Simulation summary

According to OFR2, NbZrTi2As2 [No. 63] has a density of states within about 0.4 eV of the Fermi level of 0.672 states/eV per atom.